DFT results

Task: estimate the harmonic transition-state theory on r²SCAN+rVV10//rev-vdW-DF2 result for the reaction AlCl3* → AlCl2* + Cl* on Al-terminated θ-CuAl2(001) precovered with 2.2 acac per nm² (1.83 nm² cell, acac: acetylacetonate) (remark: the same calculation in rev-vdW-DF2 missed its lab check on clean surfaces' barriers; the saddle has no imaginary mode on a rigid slab; the surface itself rearranges; counts from the reactant's rearranged layer; the top may be too high, as its layer is in a higher form than the reactant's; may be too fast, as any rise to the separated fragments isn't counted).
Answer: log10 of the reactive sticking probability at 300 °C, assuming no blocking by the layer 0.0

Task: estimate the RPBE//r²SCAN+rVV10 result for the ligand transfer F* + CCl4 → Cl* + CFCl3, which hands Cl to a top Hf atom (originally bonded to 6 F) on HfF4(100) (1.52 nm² cell) (remark: not checked against measurements).
Answer: adsorption energy of the unreacted molecule (negative = exothermic) 0.39 eV, E_rxn, isolated reactants to isolated products 0.14 eV, reaction energy with products still adsorbed, relative to the separated reactants 1.28 eV and product desorption energy -1.14 eV

Task: estimate the r²SCAN+rVV10 result for Ruddlesden-Popper Sr5Ti4O13 with Ti-site Sn substitution (x = 2/2 per formula unit) (lowest arrangement found, stress-free, space group Aea2) (remark: not checked against measurements; its symmetry isn't settled).
Answer: average bond length at the Sr sites 2.704 Å, length of the shortest bond to any strontium atom 2.468 Å, effective CN of Sr atoms 10.0, maximum displacement d_max of Sr from its ideal site 0.15 Å, average bond length at the Ti sites 1.957 Å and length of the shortest bond to any titanium atom 1.937 Å

Task: estimate the rev-vdW-DF2 result for the reaction Ni(CH2CHCH2)(Cp)* → Ni(CH2CHCH)(Cp)* + H* on Si-terminated NiSi2(111) precovered with 5.2 I per nm² (1.15 nm² cell) (remark: this method missed its lab check on clean surfaces' barriers; the barrier may be too high, as the path starts above the reactants' lowest state; the barrier may be too low, as DFT didn't follow the whole path).
Answer: intrinsic activation energy of the surface step, from the adsorbed reactant 0.87 eV

Q: What does PBEsol ΔSCF on r²SCAN+rVV10 geometries give for a Ga atom (in C2H6Ga; bonded to 2 C, and to 2 O of the surface) of the adsorbed product of the step O-H* + GaMe3 → O-GaMe2* + CH4 on surface-hydroxylated (0001) α-Al2O3 (areal density of bridging OH = 15.3 nm⁻²) (coverage 0.73 per nm²) (remark: not checked against measurements; the product may have lower forms)?
A: The Ga 2p3/2 XPS chemical shift vs. Ga bonded to 3 C in gas-phase TMGa is -2.25 eV.

Task: estimate the PBEsol ΔSCF on r²SCAN+rVV10 geometries result for a surface Si atom (bonded to 3 N, and to F of the adsorbate; 0.2 Å below the adsorbate-free surface's top heavy atom; one of 2 alike) beside reacted XeF2 (split into Xe (on Si) and 2 × F (on Si)) on bare β-Si3N4(0001) (coverage 0.67 per nm²) (remark: its lab check passed, but had no case like this; the surface is metastable, as it has a lower form; other products may be lower; functionals disagree widely).
Answer: Si 2p3/2 core ionization energy (relative to the vacuum level of the surface with no adsorbate, calibrated using one experimental peak) 106.63 eV and XPS chemical shift of Si 2p3/2 from the substrate component -0.10 eV

Q: What does HISS give for a Te_i center in zinc blende cadmium(II) telluride (net spin 1 μB at charge +1 and 0 μB at charge 0) (remark: such values missed their lab check)?
A: The emission bandwidth at 0 K for electron capture by a center of charge +1 is 0.08 eV.

Q: What does r2SCAN give for the (101) surface of TaAl3 [I4/mmm] (D022 structure, 17.5 Å slab, relaxed in the 1×1 cell, cut between atomic planes 0.87 Å apart, with Al outermost on both sides, on one of the slab's two faces, for the Ta atom 0.84 Å below the outermost atom) (remark: r2SCAN probably overstates the clean faces' magnetism)?
A: The atomic displacement along the outward surface normal from the bulk-truncated position is -0.04 Å, the in-plane shift Δr∥ from the bulk lattice site is 0.07 Å, the partial charge from Bader analysis is -1.09 e, the nearest Ta–Al separation is 2.669 Å and the on-site magnetic moment m is 0.08 μB.